At the DFT (PBEsol) level, YZn<sub>2</sub>Ga (space group #38) shows a N(E) within ~0.2 eV of E<sub>F</sub> of 0.340 states/eV per atom, a shear modulus (VRH average) of 54.35 GPa, a Hill-averaged Young's modulus of 134.3 GPa, a Poisson's ratio (Voigt–Reuss–Hill average) of 0.236, an aggregate compressional wave velocity V<sub>P</sub> of 4.817 km/s and a transverse acoustic velocity v<sub>T</sub> in polycrystalline form of 2.831 km/s.

At the r2SCAN meta-GGA level, Zn<sub>3</sub>Ge<sub>5</sub> (space group #166) (remark: doubtful) shows a N(E) within ~0.2 eV of E<sub>F</sub> of 0.323 states/eV per atom.

At the DFT (PBEsol) level, ZnSn (space group #187) shows a N(E) within ~0.2 eV of E<sub>F</sub> of 0.418 states/eV per atom, a mean magnitude of the group velocity on the Fermi surface of 13.71 10⁵ m/s, an orientationally averaged unscreened plasma frequency of 10.37 eV, an unscreened plasma energy in the basal plane of 10.46 eV, a Drude ħω_p (c-axis component) of 10.18 eV and an orientationally averaged ρλ figure of merit of 6.824 10⁻¹⁶ Ω m².

At the HSE06 hybrid DFT level, cubic ReO3 (space group Pm-3m) (+0.5% uniaxial strain along [111]) shows a N(E) within ~0.2 eV of E<sub>F</sub> of 0.173 states/eV per atom and a mean magnitude of the group velocity on the Fermi surface of 10.85 10⁵ m/s.

According to WC, Co2NiAl (space group P4/mmm) has a N(E) within ~0.2 eV of E<sub>F</sub> of 1.190 states/eV per atom, a mean magnitude of the group velocity on the Fermi surface of 1.868 10⁵ m/s, a spin polarization near the Fermi level of -73.52 % and a max. atomic spin moment m<sub>s</sub> of 1.383 μ_B.

At the LDA (VWN) level, MgTaN<sub>2</sub> (space group #123) shows a N(E) within ~0.2 eV of E<sub>F</sub> of 0.181 states/eV per atom and a mean magnitude of the group velocity on the Fermi surface of 9.376 10⁵ m/s.

At the LDA (VWN) level, Pd2P (space group Fm-3m) (on the lattice of Cu2P) shows a N(E) within ~0.2 eV of E<sub>F</sub> of 0.607 states/eV per atom and a mean magnitude of the group velocity on the Fermi surface of 6.220 10⁵ m/s.

At the DFT-LDA level, Nb<sub>3</sub>W<sub>2</sub> (space group #166) shows a N(E) within ~0.2 eV of E<sub>F</sub> of 0.688 states/eV per atom.